Calculated properties

r2SCAN run on cubic MgZr2O2N2 (space group F-43m, cubic) finished: rigidity modulus = 86 GPa, modulus of elasticity in tension = 218 GPa
r2SCAN+rVV10 run on wurtzite-derived orthorhombic ZnSnN2 (space group Pna21, orthorhombic) finished: rigidity modulus = 69 GPa, modulus of elasticity in tension = 181 GPa
r2SCAN run on cubic Pd4H3 (space group Pm-3m, cubic) finished: rigidity modulus = 46 GPa, modulus of elasticity in tension = 127 GPa
r2SCAN run on monoclinic SrMo5O8 (space group P21/c, monoclinic) finished: rigidity modulus = 96 GPa, modulus of elasticity in tension = 245 GPa